Calculated properties

[r2SCAN] tetragonal K3InBr4 (I4/mmm, tetragonal), +1.2% biaxial strain parallel to (001): out-of-plane strain ε_⊥ for the (001) orientation = -0.334 %
[r2SCAN] chalcopyrite ZnGeAs2, +2.4% biaxial strain parallel to (001): out-of-plane strain ε_⊥ for the (001) orientation = -2.232 %
[r2SCAN] tetragonal Ni2CuSn (I4/mmm, tetragonal), +2% biaxial strain parallel to (001): out-of-plane strain ε_⊥ for the (001) orientation = -3.604 %
[r2SCAN] tetragonal CoPdCu2N (P4/mmm, tetragonal), -3% biaxial strain parallel to (001) (remark: doubtful: the cells may be in different spin or electronic states, so their differences needn't come from the stated change): out-of-plane strain ε_⊥ for the (001) orientation = 3.213 %
[r2SCAN] tetragonal Ga2Te5 (I4/m, tetragonal), -2.4% biaxial strain parallel to (001): out-of-plane strain ε_⊥ for the (001) orientation = 0.729 %
[PBEsol] Ti4Cr (I4/m), +1.5% biaxial strain in the (001) plane: out-of-plane strain ε_⊥ for the (001) orientation = -1.054 %
[r2SCAN] tetragonal Ca2SSe (P4/mmm, tetragonal), -1.5% biaxial strain parallel to (001): out-of-plane strain ε_⊥ for the (001) orientation = 0.524 %
[r2SCAN] NH4At (Imm2), +1% biaxial strain in the (001) plane: out-of-plane strain ε_⊥ for the (001) orientation = -0.882 %
[r2SCAN] tetragonal AlBAs2 (P-4m2, tetragonal), -1% biaxial strain parallel to (001): out-of-plane strain ε_⊥ for the (001) orientation = 0.615 %
[r2SCAN] tetragonal AgAlSiS4 (I-4, tetragonal), +1% biaxial strain parallel to (001): out-of-plane strain ε_⊥ for the (001) orientation = -1.290 %
[r2SCAN] Ba2InO3F (P4/nmm), -1% biaxial strain in the (001) plane: out-of-plane strain ε_⊥ for the (001) orientation = 0.985 %
[r2SCAN] tetragonal BaSrCuO2Se (I4/mmm, tetragonal), +1.5% biaxial strain parallel to (001): out-of-plane strain ε_⊥ for the (001) orientation = -0.767 %